monoclinic hafnia, (Sr_Hf–Zr_Hf) defect complex
functional: HSE06
remark: the host may rearrange around Sr_Hf–Zr_Hf(+1)
net spin moment (charge +1): 1 μB

monoclinic ordered Hf0.5Zr0.5O2 (Pc, #7), (Y_Zr–Y_Zr) defect complex, an ordered alloy
functional: HSE06
remark: the host may rearrange around Y_Zr–Y_Zr(+1)
net spin moment (charge +1): 1 μB

4H-silicon carbide, (B_C–B_Si) defect complex
functional: HSE06
net spin moment (charge 0): 0 μB
net spin moment (charge -1): 1 μB
net spin moment (charge -2): 0 μB

β-silicon nitride, (Al_Si–O_i) defect complex
functional: HSE06
net spin moment (charge +1): 2 μB
net spin moment (charge 0): 1 μB
net spin moment (charge -1): 0 μB

c-boron nitride, (Be_B–Be_B) defect complex
functional: HSE06
net spin moment (charge -1): 1 μB
net spin moment (charge -2): 0 μB

hafnon (hafnium orthosilicate), (F_O–Y_Hf) defect complex
functional: HSE06
remark: the host may rearrange around F_O–Y_Hf(-2)
net spin moment (charge -2): 0 μB

α-aluminum oxide (R-3c, #167), (C_O–N_O) defect complex
functional: HSE06
remark: C_O–N_O(+5) may not be converged
net spin moment (charge +5): 0 μB

beta-gallium(III) oxide (C2/m, #12), (Sn_Ga–Vac_Ga) defect complex
functional: HSE06
remark: Sn_Ga–v_Ga(+2) can rearrange into a lower defect; the host may rearrange around Sn_Ga–v_Ga(+2); Sn_Ga–v_Ga can rearrange into a lower defect
net spin moment (charge +2): 2 μB

hexagonal germania, Vac_O
functional: HSE06
net spin moment (charge +2): 0 μB
net spin moment (charge 0): 0 μB

hexagonal lanthana, (Vac_O–H_i) defect complex
functional: HSE06
remark: another spin is within 0.1 eV
net spin moment (charge -2): 3 μB

monoclinic zirconium dioxide (P21/c, #14), (Ga_Zr–Ta_Zr) defect complex
functional: HSE06
remark: some electrons of Ga_Zr–Ta_Zr(-3) may be the host's own
net spin moment (charge -3): 1 μB

cubic calcium fluoride, (Na_Ca–Vac_Ca) defect complex
functional: HSE06
remark: the host may rearrange around Na_Ca–v_Ca(0)
net spin moment (charge 0): 1 μB

zinc-blende AlAs (F-43m), vacancy of Al next to a vacancy of As
functional: HSE06
remark: another spin is within 0.1 eV
net spin moment (charge +2): 2 μB

zinc(II) oxide, (Ag_Zn–Zn_i) defect complex
functional: HSE06
net spin moment (charge +1): 0 μB

2H-tungsten diselenide, (O_Se–Vac_Se) defect complex
functional: HSE06
net spin moment (charge 0): 0 μB
net spin moment (charge -1): 1 μB

gallium(III) phosphide, (Zn_Ga–Vac_Ga) defect complex
functional: HSE06
remark: Zn_Ga–v_Ga(0) can rearrange into a lower defect; the host may rearrange around Zn_Ga–v_Ga(0); Zn_Ga–v_Ga can rearrange into a lower defect
net spin moment (charge 0): 2 μB

rutile TiO2 (P42/mnm), Al on Ti's site next to a vacancy of O
functional: HSE06
remark: sensitive to the host's soft mode
net spin moment (charge +2): 1 μB
net spin moment (charge +1): 0 μB
net spin moment (charge 0): 1 μB

gallium(III) arsenide, (C_As–Te_As) defect complex
functional: HSE06
net spin moment (charge 0): 0 μB

molybdenite (molybdenum disulphide) (P63/mmc, #194), (Cl_S–Se_S) defect complex
functional: HSE06
remark: Cl_S–Se_S(0) has its parts in two layers
net spin moment (charge 0): 1 μB

alpha-quartz silicon dioxide (P3221, #154), As_Si
functional: HSE06
net spin moment (charge +1): 0 μB
net spin moment (charge -1): 0 μB

wurtzite AlN (P63mc), B on Al's site next to interstitial H
functional: HSE06
net spin moment (charge +1): 0 μB
net spin moment (charge -1): 0 μB

cubic Y2O3 (Ia-3), Zr on Y's site next to Zr on Y's site
functional: HSE06
net spin moment (charge +2): 0 μB
net spin moment (charge 0): 0 μB
net spin moment (charge -1): 1 μB
net spin moment (charge -2): 0 μB

2H-WS2 (P63/mmc), C on S's site next to O on S's site
functional: HSE06
remark: C_S–O_S(0) has its parts in two layers
net spin moment (charge 0): 0 μB

gallium(III) nitride, (B_Ga–Vac_N) defect complex
functional: HSE06
net spin moment (charge +3): 0 μB
net spin moment (charge +1): 0 μB

rhombohedral LAO, (N_O–Vac_Al) defect complex
functional: HSE06
remark: the host may rearrange around N_O–v_Al(+4)
net spin moment (charge +4): 0 μB

CuAu-type In0.5Ga0.5As, (S_As–S_As) defect complex, an ordered alloy
functional: HSE06
net spin moment (charge +2): 0 μB

zircon-type ZrSiO4, P_Si
functional: HSE06
net spin moment (charge +1): 0 μB
net spin moment (charge -1): 0 μB

zinc-blende SiGe (F-43m), B on Ge's site next to a vacancy of Si, an ordered alloy
functional: HSE06
net spin moment (charge +1): 0 μB
net spin moment (charge 0): 1 μB
net spin moment (charge -2): 1 μB

tetragonal rutile stannic oxide, (Al_Sn–Ga_Sn) defect complex
functional: HSE06
remark: the host may rearrange around Al_Sn–Ga_Sn(+1); a lower state of Al_Sn–Ga_Sn(+1) may be missing
net spin moment (charge +1): 1 μB

zinc telluride, (Cl_Te–Vac_Zn) defect complex
functional: HSE06
remark: another spin is within 0.1 eV
net spin moment (charge +1): 0 μB

zinc-blende ZnSe (F-43m), Al on Zn's site next to Cl on Se's site
functional: HSE06
net spin moment (charge +2): 0 μB

silicon, (C_i–H_i) defect complex
functional: HSE06
net spin moment (charge +1): 0 μB
net spin moment (charge 0): 1 μB
net spin moment (charge -1): 0 μB